Relaxed structures from a DFT study of these cases:
- C on O's site with added H near the interface of amorphous Al2O3 on amorphous InGaZn4O7
- C on O's site near the interface of amorphous Al2O3 on amorphous InGaZn4O7

They can include metastable forms and reference structures, such as a clean host or a free molecule. Learned potentials proposed many of the starting structures, and made any amorphous part.

A periodic cell (Al52CGa11HIn11O154Zn44, charge +2, net moment 1 μB), relaxed in r2SCAN:
274
Lattice="11 0 0 0 11 0 0 0 25.5228" pbc="T T T"
O 2.189 0.305 0
Al 3.623 1.339 0.015
Zn 3.589 4.381 0.037
Zn 0.547 1.292 0.145
O 5.55 3.925 0.176
O 8.568 7.735 0.177
Al 10.676 4.565 0.32
Zn 2.301 6.91 0.341
Zn 10.516 7.881 0.39
Zn 5.071 8.614 0.351
Ga 6.633 0.454 0.495
In 7.482 5.757 0.622
O 7.007 9.694 0.611
O 3.198 8.812 0.778
Zn 8.639 2.209 1.401
O 5.947 7.19 1.384
O 3.015 5.558 1.467
O 3.976 1.873 1.675
O 10.441 1.486 1.812
O 7.762 3.827 2.028
O 6.848 1.287 2.13
O 10.863 4.439 2.116
O 0.894 7.579 2.116
In 7.734 8.369 2.124
In 5.711 3.127 2.272
Zn 4.511 6.433 2.405
O 8.407 6.425 2.481
Zn 1.371 5.671 2.572
Zn 2.421 8.853 2.6
Zn 10.684 10.819 2.74
Ga 3.092 0.928 2.998
O 9.546 9.261 3.036
O 1.686 10.656 2.989
Zn 0.367 2.709 3.143
O 4.965 4.809 3.398
In 9.042 4.729 3.45
Zn 10.644 7.713 3.597
O 3.811 7.826 3.632
O 4.415 10.836 3.698
Zn 6.353 0.43 3.772
O 2.183 2.376 3.81
O 7.002 9.439 3.75
Zn 5.195 8.961 4.385
O 5.235 2.328 4.478
O 1.93 5.449 4.467
O 10.242 3.311 4.659
In 3.415 3.839 4.688
Ga 8.706 9.954 4.675
O 10.325 0.112 4.786
O 9.889 6.322 4.821
Zn 5.878 5.639 4.907
O 1.05 8.461 4.89
Zn 1.197 10.452 4.984
O 7.596 4.41 5.122
Zn 2.661 7.233 5.111
O 7.678 0.406 5.321
Zn 4.382 0.624 5.552
O 6.589 7.222 5.609
H 8.285 4.41 5.84
In 0.277 4.888 5.778
Zn 9.448 1.567 5.853
Ga 8.38 6.963 5.992
O 2.535 0.308 6.098
O 9.07 8.72 6.089
In 6.332 3.02 6.231
O 4.716 4.574 6.156
O 5.087 9.757 6.173
O 1.803 3.666 6.662
In 0.029 8.24 6.697
Zn 1.563 1.734 6.83
O 3.407 7.718 6.821
Zn 6.671 10.803 6.921
O 5.354 1.387 7.14
O 9.432 4.615 7.066
O 8.12 2.228 7.235
Zn 5.487 8.109 7.176
Zn 3.089 9.671 7.295
O 0.725 6.379 7.388
O 10.784 1.525 7.49
C 8.902 5.799 7.554
O 1.111 9.549 7.753
Zn 4.721 5.062 8.041
Zn 9.743 2.952 8.319
O 6.392 4.091 8.304
Zn 2.493 6.901 8.276
O 6.747 9.584 8.417
Ga 1.879 3.9 8.519
Zn 0.252 0.006 8.637
Zn 4.144 1.279 8.627
O 5.59 6.757 8.555
Zn 7.325 5.764 8.83
Zn 6.984 2.34 8.85
Zn 10.387 6.015 8.92
O 3.894 10.378 8.949
O 2.487 2.209 8.953
O 3.098 5.123 9.132
O 0.212 4.174 9.324
O 9.633 10.399 9.639
In 8.222 8.91 9.678
O 5.691 1.447 9.988
O 2.527 7.693 9.991
Zn 5.65 10.349 10.048
O 8.672 2.355 10.069
O 1.221 0.061 10.335
O 7.561 7.11 10.396
O 10.494 7.217 10.376
Zn 5.445 7.332 10.374
In 2.876 9.668 10.684
Ga 8.706 0.614 10.765
In 2.172 1.773 11.064
Ga 1.16 7.322 11.137
Zn 3.449 5.168 11.222
O 7.376 10.379 11.152
Zn 0.36 4.442 11.324
O 4.854 8.941 11.26
Ga 8.32 3.585 11.447
O 6.551 3.947 11.391
Ga 5.362 2.5 11.452
Zn 10.852 10.112 11.452
O 3.696 3.254 11.564
O 9.505 4.936 11.699
O 3.551 0.37 11.813
Zn 8.98 6.973 11.779
O 4.925 6.212 11.934
O 1.671 5.761 12.053
O 1.231 8.901 12.066
O 9.797 0.546 12.202
O 0.7 2.75 12.166
O 9.395 8.754 12.567
Zn 6.397 5.375 12.828
O 8.408 2.583 13.009
Zn 4.737 7.921 12.992
Zn 7.768 9.71 13.015
O 5.647 1.614 13.146
Ga 10.216 2.062 13.225
Al 4.13 0.532 13.442
O 8.014 6.277 13.566
Zn 10.992 8.639 13.677
Zn 9.672 5.327 13.779
O 2.994 7.539 13.85
Al 1.976 6.081 14.02
Zn 4.298 3.296 14.106
O 0.165 6.708 14.149
O 6.392 8.392 14.063
Ga 7.032 2.406 14.225
Zn 1.609 2.703 14.178
O 2.71 4.439 14.217
O 3.213 1.672 14.305
O 6.172 4.103 14.341
O 4.231 9.972 14.335
O 0.268 1.248 14.42
O 10.463 3.737 14.378
O 7.207 10.723 14.583
O 1.232 9.625 14.845
Al 2.849 8.906 14.95
Al 7.584 7.355 14.961
Al 5.804 9.796 15.256
Al 0.371 0.002 15.578
O 7.79 1.911 15.819
O 9.107 7.826 15.792
O 1.721 6.004 15.911
O 9.701 10.429 15.936
Al 8.122 0.201 16.006
O 4.302 5.72 15.994
Al 0.102 6.765 16.003
Al 10.741 3.798 16.113
Al 2.907 4.487 16.142
Al 5.868 4.814 16.079
O 1.471 3.264 16.244
O 4.598 3.269 16.163
O 6.78 6.417 16.181
O 5.338 0.178 16.544
O 10.067 5.433 16.543
O 3.183 8.397 16.591
O 6.442 8.933 16.675
O 7.375 4.19 16.988
Al 9.729 8.981 16.976
O 0.872 0.55 17.087
Al 4.835 1.802 17.119
O 0.328 8.206 17.063
O 9.834 2.895 17.25
Al 3.541 6.514 17.436
Al 1.607 2.008 17.535
Al 7.946 2.567 17.565
Al 8.562 5.362 17.557
O 7.739 0.032 17.742
Al 6.431 7.475 17.781
Al 1.916 8.65 17.841
O 3.276 1.54 17.927
O 3.03 4.759 17.915
Al 6.086 10.268 17.986
O 6.162 2.353 18.215
O 5.058 6.525 18.419
O 7.801 6.624 18.538
O 2.435 7.204 18.636
O 9.471 9.44 18.668
O 2.223 10.044 18.832
O 1.088 2.957 18.921
O 5.935 8.819 19.041
O 8.782 1.919 19.113
Al 10.2 3.082 19.118
O 9.175 4.587 19.101
O 5.093 0.152 19.321
Al 8.944 0.155 19.256
Al 3.329 0.354 19.251
Al 2.502 4.2 19.481
Al 5.737 3.107 19.735
O 3.933 3.114 20.09
O 6.465 4.699 20.059
O 1.129 5.3 20.077
Al 5.197 5.933 20.084
O 0.724 8.414 20.129
Al 9.996 8.512 20.065
Al 8.182 5.632 20.159
O 10.672 0.258 20.262
Al 2.015 6.966 20.341
Al 1.182 10.148 20.417
O 9.324 7.005 20.468
O 3.571 5.583 20.631
Al 5.02 8.651 20.559
O 7.749 10.797 20.557
O 2.443 0.432 20.789
Al 6.104 0.353 20.876
O 10.533 3.032 20.954
O 3.294 8.341 20.978
O 5.888 2.075 21.157
O 5.855 7.173 21.176
Al 0.573 4.363 21.433
Al 10.739 1.427 21.677
O 9.53 9.19 21.655
O 5.281 9.987 21.65
Al 4.226 2.631 21.843
O 8.383 5.54 22.025
O 2.193 3.755 22.052
O 1.829 6.637 22.146
Al 9.032 7.29 22.199
Al 8.396 10.472 22.232
O 0.954 10.061 22.358
O 9.229 1.118 22.525
Al 3.288 5.34 22.51
Al 2.347 0.31 22.582
O 3.95 1.146 22.781
O 4.705 4.081 22.807
Al 2.965 8.073 22.751
O 6.825 0.318 22.979
O 1.062 1.605 22.951
O 10.798 4.806 22.98
O 7.635 7.938 23.006
Al 5.973 7.229 23.069
O 4.209 6.837 23.156
Al 8.958 4.566 23.337
O 10.434 7.491 23.295
O 7.551 3.367 23.393
Al 10.61 9.314 23.37
Al 5.064 10.555 23.379
Al 7.889 1.648 23.544
O 3.253 9.838 23.494
Al 0.819 6.353 23.664
Al 1.645 3.26 23.778
O 8.957 9.945 23.905
Al 6.038 4.208 23.974
O 2.29 5.093 24.102
O 5.761 8.874 24.089
O 6.527 5.873 24.172
O 1.933 7.856 24.237
Al 7.708 8.872 24.568
O 3.031 2.737 24.755
Al 2.118 9.556 25.017
O 5.046 0.393 25.078
O 0.396 3.139 25.108
O 9.067 4.728 25.116
O 0.293 9.546 25.095
O 7.996 1.437 25.27
O 0.361 6.134 25.445

A periodic cell (Al52CGa11HIn11O154Zn44, charge +3), relaxed in r2SCAN:
274
Lattice="11 0 0 0 11 0 0 0 25.5228" pbc="T T T"
O 2.202 0.287 0.038
Al 3.63 1.326 0.014
Zn 3.609 4.332 0.044
Zn 0.552 1.273 0.13
O 5.551 3.884 0.162
Zn 2.433 6.818 0.176
O 8.59 7.751 0.188
Al 10.692 4.567 0.301
Zn 10.554 7.88 0.405
Zn 5.089 8.624 0.352
Ga 6.646 0.46 0.489
In 7.522 5.793 0.608
O 7.015 9.7 0.617
O 3.206 8.767 0.753
Zn 8.658 2.219 1.38
O 3.039 5.555 1.45
O 5.972 7.197 1.394
O 3.982 1.874 1.675
O 10.451 1.488 1.819
O 7.776 3.845 1.997
O 6.868 1.29 2.132
O 10.879 4.44 2.104
O 0.841 7.594 2.134
In 7.738 8.389 2.13
In 5.732 3.126 2.236
Zn 4.521 6.44 2.388
Zn 1.378 5.713 2.506
O 8.449 6.455 2.498
Zn 2.393 8.825 2.546
Zn 10.674 10.821 2.744
Ga 3.089 0.916 2.977
O 1.684 10.642 2.981
Zn 0.38 2.717 3.13
O 9.53 9.278 3.068
In 9.063 4.728 3.411
O 4.975 4.801 3.376
Zn 10.607 7.707 3.604
O 3.801 7.829 3.61
O 4.414 10.84 3.703
Zn 6.358 0.436 3.77
O 2.184 2.358 3.814
O 6.99 9.437 3.776
O 1.954 5.452 4.428
Zn 5.162 8.983 4.363
O 5.24 2.314 4.467
In 3.436 3.829 4.641
O 10.259 3.344 4.665
Ga 8.692 9.953 4.699
O 10.322 0.101 4.817
Zn 5.865 5.632 4.885
O 9.878 6.304 4.853
O 1.039 8.457 4.895
Zn 1.213 10.454 4.954
O 7.59 4.386 5.065
Zn 2.664 7.245 5.085
O 7.668 0.401 5.359
Zn 4.372 0.628 5.552
O 6.576 7.19 5.629
In 0.328 4.903 5.72
H 8.285 4.349 5.753
Zn 9.454 1.547 5.88
Ga 8.365 6.942 5.958
O 2.53 0.293 6.105
O 4.723 4.543 6.144
O 9.053 8.69 6.117
In 6.336 3.001 6.197
O 5.054 9.735 6.181
O 1.774 3.672 6.67
In 0.034 8.296 6.698
Zn 1.57 1.73 6.832
O 3.37 7.681 6.823
Zn 6.644 10.77 6.932
O 5.371 1.385 7.142
O 8.157 2.308 7.222
O 9.385 4.616 7.155
Zn 5.479 8.099 7.181
Zn 3.103 9.659 7.298
O 0.571 6.379 7.408
O 10.794 1.485 7.501
C 8.845 5.699 7.557
O 1.141 9.514 7.82
Zn 4.729 5.092 8.009
O 6.45 4.161 8.284
Zn 2.429 6.903 8.275
Zn 9.79 2.85 8.419
O 6.741 9.568 8.433
Ga 1.894 3.883 8.523
Zn 4.154 1.274 8.632
O 5.596 6.767 8.567
Zn 0.266 10.983 8.668
Zn 6.989 2.381 8.834
O 2.486 2.19 8.938
Zn 7.304 5.767 8.994
Zn 10.41 5.929 9.011
O 3.897 10.375 8.955
O 3.093 5.134 9.098
O 0.214 4.128 9.34
In 8.219 8.925 9.712
O 9.619 10.423 9.652
O 5.708 1.477 9.971
O 2.506 7.684 9.991
O 8.663 2.358 10.082
Zn 5.637 10.362 10.066
O 10.451 7.255 10.34
O 1.218 0.069 10.364
O 7.546 7.123 10.433
Zn 5.394 7.353 10.375
In 2.863 9.666 10.688
Ga 8.684 0.62 10.791
In 2.188 1.776 11.073
Ga 1.123 7.336 11.131
Zn 3.434 5.188 11.222
O 7.355 10.383 11.165
O 4.833 8.949 11.271
Ga 5.366 2.523 11.444
O 6.555 3.979 11.363
Zn 0.367 4.426 11.378
O 3.695 3.272 11.517
Ga 8.32 3.603 11.461
Zn 10.845 10.141 11.488
O 9.51 4.957 11.674
O 3.582 0.375 11.787
Zn 8.97 6.983 11.816
O 4.913 6.22 11.933
O 1.651 5.774 12.037
O 1.213 8.903 12.064
O 9.767 0.55 12.231
O 0.695 2.727 12.167
O 9.389 8.766 12.565
Zn 6.382 5.387 12.835
O 8.405 2.608 13.015
Zn 4.733 7.926 13.009
Zn 7.762 9.714 13.034
O 5.659 1.628 13.125
Ga 10.208 2.066 13.245
Al 4.149 0.534 13.424
O 8.01 6.28 13.569
Zn 10.981 8.643 13.693
Zn 9.661 5.333 13.809
O 2.984 7.546 13.845
Al 1.97 6.087 14.027
Zn 4.298 3.305 14.12
O 0.159 6.712 14.143
O 6.391 8.396 14.063
Ga 7.027 2.412 14.231
Zn 1.611 2.698 14.189
O 2.705 4.443 14.204
O 3.22 1.679 14.266
O 6.168 4.11 14.336
O 4.232 9.977 14.327
O 0.269 1.249 14.426
O 10.468 3.741 14.373
O 7.194 10.736 14.584
O 1.229 9.632 14.84
Al 2.846 8.914 14.949
Al 7.579 7.363 14.971
Al 5.798 9.803 15.265
Al 0.367 0.001 15.584
O 7.795 1.916 15.816
O 9.115 7.824 15.785
O 1.71 5.999 15.904
O 9.696 10.426 15.929
Al 8.12 0.204 16.006
O 4.297 5.72 15.989
Al 0.094 6.769 16.003
Al 10.745 3.798 16.114
Al 2.9 4.493 16.142
Al 5.867 4.816 16.084
O 1.475 3.261 16.24
O 4.602 3.266 16.16
O 6.773 6.419 16.181
O 5.336 0.176 16.548
O 10.061 5.431 16.531
O 3.186 8.4 16.585
O 6.461 8.936 16.673
O 7.376 4.191 16.985
Al 9.727 8.983 16.976
O 0.869 0.548 17.091
Al 4.838 1.803 17.125
O 0.328 8.21 17.059
O 9.837 2.895 17.248
Al 3.551 6.514 17.44
Al 1.608 2.005 17.537
Al 7.949 2.566 17.567
Al 8.565 5.358 17.558
O 7.741 0.043 17.742
Al 6.437 7.477 17.783
Al 1.919 8.651 17.839
O 3.278 1.54 17.926
O 3.034 4.76 17.911
Al 6.093 10.271 17.991
O 6.165 2.356 18.215
O 5.066 6.523 18.419
O 7.808 6.625 18.534
O 2.439 7.204 18.63
O 9.469 9.442 18.666
O 2.227 10.044 18.828
O 1.092 2.958 18.92
O 5.937 8.819 19.038
O 8.786 1.923 19.116
Al 10.205 3.083 19.119
O 9.181 4.587 19.099
Al 3.333 0.352 19.249
O 5.097 0.155 19.321
Al 8.949 0.159 19.257
Al 2.507 4.197 19.476
Al 5.742 3.11 19.736
O 3.937 3.117 20.092
O 6.471 4.702 20.06
O 1.136 5.297 20.07
Al 5.203 5.935 20.087
O 0.726 8.412 20.122
Al 9.997 8.512 20.061
Al 8.187 5.632 20.157
O 10.675 0.257 20.26
Al 2.016 6.964 20.333
Al 1.185 10.146 20.411
O 9.327 7.004 20.466
O 3.576 5.586 20.633
Al 5.023 8.653 20.557
O 7.752 10.799 20.554
O 2.446 0.433 20.785
Al 6.108 0.356 20.876
O 10.541 3.035 20.956
O 3.295 8.344 20.968
O 5.896 2.079 21.158
O 5.854 7.177 21.182
Al 0.581 4.367 21.43
O 5.285 9.988 21.65
Al 10.745 1.427 21.673
O 9.529 9.189 21.652
Al 4.237 2.632 21.844
O 8.384 5.543 22.024
O 2.195 3.762 22.064
O 1.829 6.63 22.14
Al 9.028 7.295 22.194
Al 8.401 10.476 22.227
O 0.962 10.053 22.352
O 9.234 1.121 22.521
Al 3.295 5.344 22.509
Al 2.355 0.307 22.573
Al 2.959 8.085 22.733
O 3.957 1.147 22.781
O 4.71 4.085 22.809
O 6.829 0.322 22.979
O 1.067 1.597 22.953
O 10.807 4.811 22.98
O 7.638 7.931 23.017
Al 5.972 7.236 23.075
O 4.203 6.852 23.166
Al 8.967 4.566 23.327
O 10.426 7.495 23.295
O 7.561 3.372 23.393
Al 10.613 9.317 23.368
Al 5.071 10.557 23.377
Al 7.895 1.652 23.536
O 3.258 9.843 23.495
Al 0.801 6.361 23.646
Al 1.645 3.248 23.772
O 8.962 9.951 23.902
Al 6.048 4.208 23.971
O 2.315 5.106 24.117
O 5.772 8.881 24.092
O 6.516 5.878 24.19
O 1.914 7.873 24.206
Al 7.722 8.876 24.567
O 3.019 2.716 24.753
Al 2.122 9.549 25.014
O 5.055 0.389 25.082
O 0.395 3.128 25.103
O 9.083 4.741 25.107
O 0.297 9.559 25.095
O 8.007 1.44 25.264
O 0.389 6.133 25.442

A periodic cell (Al52CGa11HIn11O154Zn44, charge +1), relaxed in r2SCAN:
274
Lattice="11 0 0 0 11 0 0 0 25.5228" pbc="T T T"
Al 3.613 1.337 0.031
Zn 3.579 4.391 0.053
Zn 0.539 1.306 0.157
O 5.553 3.943 0.185
O 8.564 7.724 0.173
Al 10.661 4.567 0.33
Zn 5.06 8.611 0.346
Zn 2.258 6.945 0.398
Zn 10.505 7.886 0.422
Ga 6.625 0.447 0.492
In 7.439 5.728 0.637
O 7.001 9.686 0.591
O 3.191 8.834 0.787
Zn 8.625 2.189 1.423
O 5.915 7.189 1.373
O 2.999 5.564 1.47
O 3.957 1.858 1.69
O 10.438 1.483 1.806
O 6.832 1.276 2.119
O 7.753 3.802 2.054
O 10.849 4.44 2.12
O 0.908 7.585 2.121
In 7.733 8.36 2.113
In 5.695 3.114 2.307
Zn 4.492 6.436 2.427
O 8.328 6.398 2.478
Zn 1.358 5.663 2.598
Zn 2.451 8.867 2.633
Zn 10.716 10.817 2.746
Ga 3.076 0.921 3.037
O 9.558 9.261 2.992
O 1.684 10.634 3.038
Zn 0.357 2.703 3.151
O 4.946 4.808 3.402
In 9.022 4.731 3.474
Zn 10.662 7.742 3.627
O 3.802 7.821 3.666
O 7.006 9.47 3.701
O 4.4 10.828 3.712
Zn 6.319 0.44 3.775
O 2.174 2.379 3.816
Zn 5.25 8.903 4.403
O 5.252 2.335 4.46
O 1.928 5.444 4.47
Ga 8.703 9.989 4.628
O 10.229 3.29 4.654
In 3.399 3.835 4.722
O 10.324 0.133 4.755
O 9.883 6.317 4.769
Zn 5.874 5.626 4.912
O 0.983 8.403 4.987
Zn 1.125 10.37 5.092
O 7.61 4.447 5.177
Zn 2.621 7.239 5.155
O 7.688 0.458 5.272
O 6.55 7.25 5.549
Zn 4.378 0.554 5.583
Zn 9.456 1.597 5.822
In 0.272 4.876 5.788
H 8.309 4.474 5.912
Ga 8.35 7.012 5.953
O 9.022 8.768 6.01
O 2.522 0.276 6.12
O 5.19 9.777 6.142
In 6.349 3.018 6.222
O 4.719 4.572 6.166
O 1.844 3.634 6.629
Zn 1.565 1.725 6.831
O 3.44 7.792 6.824
In 10.903 8.06 6.806
Zn 6.731 10.837 6.897
O 9.464 4.682 7.016
O 5.351 1.395 7.126
O 8.121 2.208 7.237
Zn 5.476 8.148 7.18
Zn 2.974 9.663 7.345
O 0.951 6.27 7.363
O 10.778 1.561 7.482
C 8.982 5.99 7.535
O 0.99 9.544 7.659
Zn 4.746 5.033 8.061
Zn 9.729 3.04 8.252
O 6.408 4.083 8.297
Zn 2.604 6.888 8.283
O 6.756 9.629 8.415
Ga 1.876 3.945 8.482
O 5.577 6.771 8.543
Zn 0.216 0.01 8.598
Zn 4.137 1.291 8.605
Zn 7.351 5.819 8.642
Zn 6.991 2.34 8.853
Zn 10.436 6.116 8.865
O 3.881 10.388 8.934
O 2.498 2.249 8.954
O 3.138 5.102 9.165
O 0.218 4.206 9.307
In 8.226 8.906 9.642
O 9.644 10.384 9.646
O 5.682 1.441 9.981
O 2.554 7.713 9.986
Zn 5.664 10.354 10.028
O 8.675 2.35 10.062
O 1.229 0.057 10.291
O 7.575 7.129 10.394
Zn 5.495 7.324 10.376
O 10.566 7.144 10.453
In 2.896 9.683 10.685
Ga 8.721 0.613 10.76
In 2.158 1.783 11.033
Zn 3.481 5.144 11.224
Ga 1.228 7.314 11.167
O 7.388 10.388 11.153
Zn 0.359 4.471 11.285
O 4.875 8.948 11.251
Ga 8.321 3.572 11.437
O 6.549 3.921 11.414
Zn 10.87 10.097 11.42
Ga 5.364 2.476 11.455
O 3.706 3.237 11.619
O 9.502 4.915 11.719
O 3.528 0.384 11.828
Zn 9.001 6.972 11.756
O 4.944 6.212 11.936
O 1.714 5.747 12.078
O 1.263 8.913 12.073
O 9.838 0.55 12.179
O 0.713 2.775 12.164
O 9.41 8.752 12.573
Zn 6.417 5.37 12.821
O 8.414 2.561 13.005
Zn 4.745 7.923 12.977
Zn 7.776 9.704 13
O 5.644 1.6 13.16
Ga 10.231 2.066 13.208
Al 4.118 0.535 13.453
O 8.023 6.277 13.568
Zn 0.008 8.64 13.666
Zn 9.687 5.328 13.759
O 3.01 7.536 13.856
Al 1.994 6.074 14.02
Zn 4.301 3.291 14.082
O 6.394 8.389 14.063
Ga 7.039 2.401 14.219
Zn 1.617 2.705 14.165
O 2.72 4.433 14.235
O 0.182 6.707 14.157
O 3.217 1.666 14.344
O 6.178 4.097 14.343
O 4.234 9.971 14.336
O 0.272 1.254 14.418
O 10.464 3.738 14.381
O 7.219 10.713 14.584
O 1.24 9.625 14.849
Al 7.589 7.351 14.955
Al 2.857 8.904 14.95
Al 5.811 9.792 15.248
Al 0.379 0.005 15.573
O 7.788 1.907 15.821
O 9.1 7.829 15.8
O 1.743 6.009 15.924
O 9.71 10.433 15.939
Al 8.128 0.199 16.004
O 4.31 5.719 16
Al 0.119 6.759 16.006
Al 10.743 3.797 16.11
Al 2.923 4.474 16.145
Al 5.873 4.81 16.073
O 1.472 3.266 16.248
O 4.599 3.272 16.164
O 6.788 6.414 16.182
O 5.34 0.178 16.541
O 10.077 5.435 16.552
O 3.185 8.399 16.595
O 6.425 8.929 16.677
O 7.378 4.19 16.988
Al 9.733 8.982 16.972
O 0.876 0.549 17.086
Al 4.833 1.801 17.111
O 0.33 8.205 17.064
O 9.836 2.895 17.249
Al 3.53 6.512 17.43
Al 1.608 2.009 17.533
Al 7.946 2.567 17.561
Al 8.561 5.367 17.552
O 7.739 0.023 17.74
Al 6.426 7.472 17.778
Al 1.917 8.651 17.842
O 3.277 1.539 17.927
O 3.033 4.754 17.92
Al 6.081 10.265 17.983
O 6.16 2.35 18.212
O 5.048 6.531 18.42
O 7.794 6.621 18.541
O 2.429 7.202 18.637
O 9.474 9.437 18.666
O 2.221 10.043 18.835
O 1.088 2.953 18.923
O 5.936 8.82 19.044
O 8.78 1.916 19.108
Al 10.199 3.081 19.116
O 9.17 4.585 19.099
O 5.09 0.151 19.321
Al 8.941 0.151 19.254
Al 3.326 0.355 19.253
Al 2.498 4.199 19.486
Al 5.731 3.104 19.731
O 3.928 3.109 20.09
O 6.457 4.697 20.055
O 1.123 5.299 20.079
Al 5.19 5.932 20.081
O 0.722 8.414 20.133
Al 9.994 8.508 20.064
Al 8.178 5.63 20.157
O 10.668 0.259 20.261
Al 2.013 6.965 20.344
Al 1.177 10.148 20.42
O 9.324 7 20.465
O 3.565 5.579 20.631
Al 5.016 8.648 20.558
O 7.747 10.797 20.555
O 2.438 0.43 20.79
Al 6.102 0.351 20.879
O 10.529 3.031 20.951
O 3.292 8.336 20.981
O 5.887 2.075 21.153
O 5.851 7.17 21.172
Al 0.565 4.365 21.438
O 9.523 9.188 21.649
O 5.275 9.986 21.648
Al 10.736 1.428 21.679
Al 4.224 2.628 21.842
O 2.187 3.754 22.048
O 8.377 5.538 22.021
O 1.825 6.637 22.149
Al 9.03 7.287 22.197
Al 8.393 10.47 22.231
O 0.943 10.065 22.359
O 9.225 1.118 22.524
Al 3.281 5.335 22.513
Al 2.34 0.311 22.587
O 3.947 1.143 22.774
O 4.699 4.077 22.805
Al 2.963 8.066 22.759
O 1.059 1.61 22.949
O 6.82 0.318 22.972
O 10.785 4.809 22.98
O 7.632 7.936 23.001
Al 5.969 7.225 23.067
O 4.207 6.828 23.151
Al 8.944 4.572 23.346
O 10.436 7.489 23.285
O 7.541 3.364 23.391
Al 10.606 9.309 23.376
Al 5.056 10.55 23.379
Al 7.885 1.647 23.547
O 3.244 9.835 23.49
Al 0.82 6.353 23.676
Al 1.648 3.263 23.785
O 8.953 9.941 23.901
Al 6.029 4.206 23.976
O 2.28 5.087 24.099
O 5.749 8.868 24.078
O 6.528 5.868 24.16
O 1.939 7.848 24.248
Al 7.707 8.863 24.568
O 3.038 2.74 24.759
Al 2.111 9.557 25.02
O 5.034 0.393 25.073
O 0.394 3.149 25.108
O 9.051 4.723 25.124
O 0.288 9.534 25.094
O 7.991 1.432 25.269
O 0.344 6.137 25.448
O 2.173 0.311 25.504
